Formula & System & Functional & Remark & Log10 of the reaction probability per collision (100 °C, high-pressure limit) & Log10 of the reaction probability per collision (200 °C, high-pressure limit) & Log10 of the reaction probability per collision (300 °C, high-pressure limit) & Log10 of the reaction probability per collision (400 °C, high-pressure limit) \\
\hline
gas-phase ligand-exchange reaction MoBr4 + SiH2Cl2 → MoHBr3 + SiHBrCl2 & - & transition-state theory with Eckart tunneling on ωB97M-V//ωB97X-D3(BJ) & not checked against measurements; part of the path wasn't followed, so the barrier may be higher & -18.3 & -15.6 & -13.8 & -12.5 \\
InCp + PH3 → In(PH2) + CpH (gas phase) & - & transition-state theory with Eckart tunneling on ωB97M-V//ωB97X-D3(BJ) & this method missed its lab check on rates & -23.5 & -19.4 & -16.6 & -14.7 \\
the gas-phase protolysis BClI2 + HI → BI3 + HCl & - & transition-state theory with Eckart tunneling on ωB97M-V//ωB97X-D3(BJ) & this method missed its lab check on rates & -18.8 & -15.7 & -13.7 & -12.2 \\
homogeneous gas-phase protolytic reaction between RuCl2(CO)3 and N2H4 producing Ru(NH2NH)Cl(CO)3 and HCl & - & transition-state theory with Eckart tunneling on ωB97M-V//ωB97X-D3(BJ) & this method missed its lab check on rates; overstated, as the saddle lies below the reactants; the pair may be trapped as a complex & -1.4 & -2.2 & -2.8 & -3.2 \\
gas-phase ligand-exchange reaction RuHCl(CO)3 + SiH4 → RuH2(CO)3 + SiH3Cl & - & transition-state theory with Eckart tunneling on ωB97M-V//ωB97X-D3(BJ) & not checked against measurements; overstated, as the saddle lies below the reactants & -5.4 & -5.2 & -5.1 & -5.0 \\
gas-phase protolysis SiH(N(CH3)2)3 + CH3OH → Si(N(CH3)2)3(OCH3) + H2 & - & transition-state theory with Eckart tunneling on ωB97M-V//ωB97X-D3(BJ) & this method missed its lab check on rates & -23.3 & -19.7 & -17.2 & -15.5 \\
homogeneous gas-phase protolytic reaction between SiH2(OCH3)2 and H2 producing SiH3OCH3 and CH3OH & - & transition-state theory with Eckart tunneling on ωB97M-V//ωB97X-D3(BJ) & this method missed its lab check on rates & -33.4 & -27.1 & -23.0 & -20.0 \\
the gas-phase protolysis ZrCl4 + HN(CH3)2 → Zr(N(CH3)2)Cl3 + HCl & - & transition-state theory with Eckart tunneling on ωB97M-V//ωB97X-D3(BJ) & this method missed its lab check on rates & -12.2 & -10.5 & -9.4 & -8.7 \\
oxidative addition PtCl2(CO)2(g) + HBr(g) → PtHBrCl2(CO)2(g) & - & transition-state theory with Eckart tunneling on ωB97M-V//ωB97X-D3(BJ) & this method missed its lab check on rates; may be far slower at low pressure & -27.0 & -22.2 & -19.0 & -16.8 \\
gas-phase ligand-exchange reaction Ga(CH3)3 + BBr3 → Ga(CH3)2Br + BBr2CH3 & - & transition-state theory with Eckart tunneling on ωB97M-V//ωB97X-D3(BJ) & not checked against measurements & -8.5 & -7.9 & -7.4 & -7.1 \\
the gas-phase abstraction Si(OCH3)4 + NH2 → Si(OCH2)(OCH3)3 + NH3 & - & transition-state theory with Eckart tunneling on ωB97M-V//ωB97X-D3(BJ) & - & -7.0 & -6.5 & -6.1 & -5.7 \\
gas-phase abstraction Ru(acac)3 + OH → Ru(CH3C(O)CHC(CH2)O)(acac)2 + H2O & acac: acetylacetonate & transition-state theory with Eckart tunneling on ωB97M-V//ωB97X-D3(BJ) & not checked against measurements; overstated, as the saddle lies below the reactants & -3.5 & -3.7 & -3.8 & -3.9 \\